Computed values

compound & symmetry & system & theory & theoretical band gap [eV] \\
\hline
NNi$_{6}$Zn$_{2}$ (111) & Fm-3m, #225 & 16.6 Å film & r2SCAN meta-GGA & 0.0 \\
NSr (001) & C2/m, #12 & 19.9 Å film & HSE06 hybrid DFT & 0.0 \\
AsBiNa$_{6}$ & P-6m2, #187 & - & r2SCAN+SOC & 0.0 \\
AlCrFe$_{2}$ & P4/mmm, #123 & - & PBEsol+DMFT & 0.0 \\
Fe$_{2}$PdPt (110) & P4/mmm, #123 & 5.7 Å film & HISS & 0.0 \\
Ba6Au2Al & Fmmm & (100) surface, 5.7 Å film & HISS & 0.0 \\
orthorhombic CsPbBr3 & Pnma & - & HSE12s & 3.7 \\
La$_{2}$N$_{3}$OTa & Immm, #71 & - & HISS & 1.8 \\